Simulation summary

[PBEsol + Boltzmann transport with a constant mean free path] CaRh2Ge2 [I4/mmm], r2SCAN structure (remark: not checked against measurements): transverse orbital magnetoresistance ratio averaged over three axes for field times mean free path of 100 T nm = 0.63 %, transverse orbital magnetoresistance ratio averaged over three axes for field times mean free path of 1000 T nm = 16 %, ordinary (orbital) longitudinal magnetoresistance averaged over three axes at a field–mean-free-path product of 100 T nm = 0.16 %, ordinary (orbital) longitudinal magnetoresistance averaged over three axes at a field–mean-free-path product of 1000 T nm = 6.6 %
[LDA on r2SCAN+rVV10 geometries] a proton bound to O at the 180° domain wall on (10-10) in wurtzite ZnO, the zigzag inversion boundary IDB*, charge +1, one defect per 101 Å² of wall (remark: not checked against measurements; the defect partly reverses its neighbours; uncorrected for its images' field, which can attract the wall): defect–domain-wall binding energy (positive = attractive) = 0.393 eV, absolute difference in defect energy between the two domains = 0.000 eV
[r2SCAN+rVV10] Mo(110) with 3.6 Cl per nm² on its terrace, etch step *MoCl3 + *Cl → MoCl4(g) (the Mo is an adatom, and takes Cl from the terrace), 1.12 nm² cell (remark: not checked against measurements; a structure isn't fully relaxed; the open-shell product is less sure): energy change on desorption of the gaseous product = 5.67 eV
[RPBE] AlN [P63mc], ordered alloy with Ca on 1 of 8 Al sites, wurtzite structure, neutral Al7CaN8 cell of symmetry Cm, in tension along [0001], other stresses relaxed (remark: the cell distorts with no load, and only one orientation of that was followed): true stress at 11.2% elongation = 24.4 GPa, true stress at 11.9% elongation = 24.5 GPa
[HSE06 on r2SCAN geometries] a-InGaZnO (In:Ga:Zn = 4:2:3), In atom (bonded to 5 O; 3.78 Å from the defect) at an O vacancy (charge +2; the missing O was bonded to 1 Ga and 2 Zn; nearest metals Zn at 2.0 Å, Ga at 2.1 Å, Zn at 2.3 Å, In at 3.5 Å and Ga at 3.6 Å) (remark: such values missed their lab check, which had only other elements; a learned potential made the glass; the sign means little, as η is near 1): quadrupole coupling constant C_Q of ¹¹⁵In = -262 MHz
[ωB97M-V//ωB97X-D3(BJ)] the gas-phase dissociation SnCl2(NH3)⁺ → SnCl(NH3) + Cl⁺ (remark: not checked against measurements): ΔE_diss(0 K) = 8.40 eV
[LDA] lanthanum- and chlorine-doped TiO₂ of the α-PbO₂ type (2 La in place of titanium and 2 Cl in place of oxygen in 8 formula units), stress-free, lowest-energy arrangement identified (remark: the same calculation in r2SCAN+rVV10 missed its lab check; the rutile cell is probably only metastable; the rutile cell is partly reconstructed; the α-PbO2-type cell is partly reconstructed; these methods wrongly put other TiO2 phases below rutile; the α-PbO2-type cell's phonons weren't tested): total-energy difference (this phase minus rutile) = -153.2 meV per formula unit
[B3LYP-D4/C-PCM] third saddle point on the path by which the H₂F₃⁻ anion cleaves the Si–N bond of the silicon nitride model compound Si(NH₂)₂(OH)-NHSiH₃ in water, 3 further explicit waters, etchant at 1 mol/L, associative path; at this point: Si-F forms: Si–N_LG distance (LG: leaving group) = 1.730 Å, absolute value of the imaginary frequency = 111 cm^-1, bond-forming Si–F distance = 2.679 Å, angle θ between the incipient bond and the bond to the leaving group (LG) = 172 deg